According to HSE06 with spin-orbit coupling where it matters, over all directions, Ba2MgUO6 (Fm-3m) (remark: or more) has a m$_{e}$* of 50.00 m0.
According to r²SCAN, without spin-orbit coupling, over all directions, HgLu$_{2}$O$_{4}$ (C2/m, no. 12) has a m$_{e}$* of 1.16 m0.
According to HSE06 with spin-orbit coupling where it matters, over all directions, AgAlTe2 (I-42d) (carriers: electrons) has a m$_{e}$* of 0.15 m0.
According to r²SCAN+rVV10, without spin-orbit coupling, over all directions, tetragonal BaO$_{3}$Ti has a m$_{e}$* of 0.70 m0. In the lab, it shows an electron mass of 6.5 m_e (n-type).
According to HSE06 with spin-orbit coupling where it matters, over all directions, CdHgO$_{2}$ (C2/m, no. 12) has a m$_{e}$* of 0.36 m0.
According to r²SCAN+rVV10, BeCdO$_{2}$ (I-42d, no. 122) has a m$_{e}$* of 0.35 m0.
According to HSE06 with spin-orbit coupling where it matters, over all directions, BeAl2SiN4 (Pc) has a m$_{e}$* of 0.51 m0.
According to HSE06 with spin-orbit coupling where it matters, over all directions, GeIn$_{2}$N$_{4}$Zn (I-42m, no. 121) has a m$_{e}$* of 0.14 m0.
At the HSE06 with spin-orbit coupling where it matters, over all directions level, Ruddlesden–Popper Sr3Ti2O7 (I4/mmm) shows a m$_{e}$* of 0.62 m0.
At the r²SCAN, without spin-orbit coupling, over all directions level, Cu$_{3}$O$_{19}$Ta$_{7}$ (P6$_{3}$/m, no. 176) shows a m$_{e}$* of 0.75 m0.
According to HSE06 with spin-orbit coupling where it matters, over all directions, cubic AlLaO$_{3}$ has a m$_{e}$* of 0.47 m0.
According to r²SCAN, without spin-orbit coupling, over all directions, Ba$_{2}$S$_{4}$Si (Pnma, no. 62) has a m$_{e}$* of 0.80 m0.